r2SCAN predicts that Ti4Pd2Zn (R-3m) has a Ti 3d orbital occupancy per atom of 3.0, an occupied Ti 3d band center relative to the Fermi level of -1.46 eV, a Pd 4d orbital occupancy per atom of 9.2, an occupied Pd 4d band center relative to the Fermi level of -3.94 eV, a Zn 3d orbital occupancy per atom of 10 and an occupied Zn 3d band center relative to the Fermi level of -7.24 eV. r2SCAN gives RbTeF5 (Pnma) a F 2p orbital occupancy per atom of 5.6 and a mean energy of the filled fluorine 2p states measured from the valence band edge of -2.94 eV. r2SCAN gives YAlGe (P-6m2) an Y 4d orbital occupancy per atom of 2.3, an occupied Y 4d band center relative to the Fermi level of -2.53 eV, an Al 3p orbital occupancy per atom of 2.1, an occupied Al 3p band center relative to the Fermi level of -4.22 eV, a Ge 4s orbital occupancy per atom of 1.2 and an occupied Ge 4s band center relative to the Fermi level of -10.14 eV. r2SCAN gives V2Os2Al (I4/mmm) a V 3d orbital occupancy per atom of 3.9, an occupied V 3d band center relative to the Fermi level of -2.37 eV, an Os 5d orbital occupancy per atom of 7.1, an occupied Os 5d band center relative to the Fermi level of -3.28 eV, an Al 3p orbital occupancy per atom of 2.3 and an occupied Al 3p band center relative to the Fermi level of -4.52 eV. r2SCAN predicts that Ti4CuAg (P4/mmm) has a Ti 3d orbital occupancy per atom of 2.9, an occupied Ti 3d band center relative to the Fermi level of -1.39 eV, a Cu 3d orbital occupancy per atom of 9.7, an occupied Cu 3d band center relative to the Fermi level of -3.55 eV, an Ag 4d orbital occupancy per atom of 9.7 and an occupied Ag 4d band center relative to the Fermi level of -5.39 eV. r2SCAN+rVV10 predicts that BaSrAu (C2/m) has a Ba 5p orbital occupancy per atom of 6.0, an occupied Ba 5p band center relative to the Fermi level of -14.48 eV, an Au 5d orbital occupancy per atom of 9.9 and an occupied Au 5d band center relative to the Fermi level of -4.94 eV. r2SCAN gives La4GaGe2 (I-42d) a Ga 4p orbital occupancy per atom of 2.2, an occupied Ga 4p band center relative to the Fermi level of -0.78 eV, a Ge 4s orbital occupancy per atom of 1.4, an occupied Ge 4s band center relative to the Fermi level of -7.53 eV, a Ge 4p orbital occupancy per atom of 3.0 and an occupied Ge 4p band center relative to the Fermi level of -1.36 eV. r2SCAN predicts that Mg7(HPO4)4(PO4)2 (P-1) has a H 1s orbital occupancy per atom of 0.4, a mean energy of the filled hydrogen 1s states measured from the valence band edge of -7.68 eV, a P 3p orbital occupancy per atom of 1.1, a mean energy of the filled phosphorus 3p states measured from the valence band edge of -5.18 eV, an O 2p orbital occupancy per atom of 5.2 and a mean energy of the filled oxygen 2p states measured from the valence band edge of -2.94 eV. r2SCAN gives SrCuZn2Al (Imm2) a Cu 3d orbital occupancy per atom of 9.8, an occupied Cu 3d band center relative to the Fermi level of -3.15 eV, a Zn 3d orbital occupancy per atom of 10, an occupied Zn 3d band center relative to the Fermi level of -7.36 eV, an Al 3p orbital occupancy per atom of 3.2 and an occupied Al 3p band center relative to the Fermi level of -2.42 eV. r2SCAN predicts that PaPdSi (P3m1) has a Si 3p orbital occupancy per atom of 2.7 and an occupied Si 3p band center relative to the Fermi level of -2.88 eV. r2SCAN predicts that MnTa6C3S6 (C2/m) has a Mn 3d orbital occupancy per atom of 5.3, an occupied Mn 3d band center relative to the Fermi level of -3.79 eV, a Ta 5d orbital occupancy per atom of 3.8, a C 2p orbital occupancy per atom of 3.4, an occupied C 2p band center relative to the Fermi level of -5.20 eV and a S 3p orbital occupancy per atom of 4.6. r2SCAN gives BaZnGa (P-6m2) a Ba 5p orbital occupancy per atom of 6.0, an occupied Ba 5p band center relative to the Fermi level of -13.71 eV, a Zn 3d orbital occupancy per atom of 10, an occupied Zn 3d band center relative to the Fermi level of -7.18 eV, a Ga 4s orbital occupancy per atom of 1.7 and an occupied Ga 4s band center relative to the Fermi level of -5.79 eV. r2SCAN gives HfNi2Pt (Cmcm) a Hf 5d orbital occupancy per atom of 3.1, an occupied Hf 5d band center relative to the Fermi level of -3.35 eV, a Ni 3d orbital occupancy per atom of 8.9, an occupied Ni 3d band center relative to the Fermi level of -1.92 eV, a Pt 5d orbital occupancy per atom of 8.9 and an occupied Pt 5d band center relative to the Fermi level of -4.20 eV. r2SCAN+U gives CaYNiO4 (I4mm) an Y 4d orbital occupancy per atom of 1.2, an occupied Y 4d band center relative to the Fermi level of -3.38 eV, a Ni 3d orbital occupancy per atom of 8.0, an occupied Ni 3d band center relative to the Fermi level of -3.99 eV, an O 2p orbital occupancy per atom of 5.1 and an occupied O 2p band center relative to the Fermi level of -3.13 eV. r2SCAN+U predicts that LiMn(CO3)(SO4) (P21) has an O 2p orbital occupancy per atom of 4.8 and a mean energy of the filled oxygen 2p states measured from the valence band edge of -3.46 eV. r2SCAN gives Fe3Rh12Zn (P4/mmm) a Fe 3d orbital occupancy per atom of 6.4, an occupied Fe 3d band center relative to the Fermi level of -3.68 eV, a Rh 4d orbital occupancy per atom of 8.3, an occupied Rh 4d band center relative to the Fermi level of -2.80 eV, a Zn 3d orbital occupancy per atom of 10 and an occupied Zn 3d band center relative to the Fermi level of -7.10 eV. r2SCAN+rVV10 gives C13H19F2NO5 (P-1) a N 2p orbital occupancy per atom of 3.6, a mean energy of the filled nitrogen 2p states measured from the valence band edge of -5.75 eV, a F 2p orbital occupancy per atom of 5.2 and a mean energy of the filled fluorine 2p states measured from the valence band edge of -5.36 eV. r2SCAN gives Ba4TiSn3Si12O36 (P312) a Sn 5p orbital occupancy per atom of 0.9, a mean energy of the filled tin 5p states measured from the valence band edge of -4.43 eV, a Si 3p orbital occupancy per atom of 0.9, a mean energy of the filled silicon 3p states measured from the valence band edge of -4.39 eV, an O 2p orbital occupancy per atom of 5.2 and a mean energy of the filled oxygen 2p states measured from the valence band edge of -2.62 eV. r2SCAN predicts that CaMn3P2 (C2/m) has a Mn 3d orbital occupancy per atom of 5.7, an occupied Mn 3d band center relative to the Fermi level of -3.04 eV, a P 3p orbital occupancy per atom of 4.4 and an occupied P 3p band center relative to the Fermi level of -4.05 eV. r2SCAN gives copper(I) tetracyanoborate (P-43m) a Cu 3d orbital occupancy per atom of 9.6, a mean energy of the filled copper 3d states measured from the valence band edge of -0.57 eV, a B 2p orbital occupancy per atom of 2.3, a mean energy of the filled boron 2p states measured from the valence band edge of -7.67 eV, a C 2p orbital occupancy per atom of 2.3 and a mean energy of the filled carbon 2p states measured from the valence band edge of -4.76 eV. r2SCAN gives Mg2Cu3Al (P63/mmc) a Cu 3d orbital occupancy per atom of 9.8, an occupied Cu 3d band center relative to the Fermi level of -3.41 eV, an Al 3p orbital occupancy per atom of 3.3 and an occupied Al 3p band center relative to the Fermi level of -3.25 eV. r2SCAN gives Sr2Ni2Sn2N (C2/m) a N 2p orbital occupancy per atom of 4.4 and an occupied N 2p band center relative to the Fermi level of -4.45 eV. r2SCAN+rVV10 predicts that C16H22CuN4O10 (P-1) has a C 2p orbital occupancy per atom of 2.5, a mean energy of the filled carbon 2p states measured from the valence band edge of -5.64 eV, an O 2p orbital occupancy per atom of 4.8 and a mean energy of the filled oxygen 2p states measured from the valence band edge of -3.77 eV. r2SCAN predicts that V5Ir (Cmmm) has a V 3d orbital occupancy per atom of 4.0, an occupied V 3d band center relative to the Fermi level of -1.60 eV, an Ir 5d orbital occupancy per atom of 7.9 and an occupied Ir 5d band center relative to the Fermi level of -4.12 eV.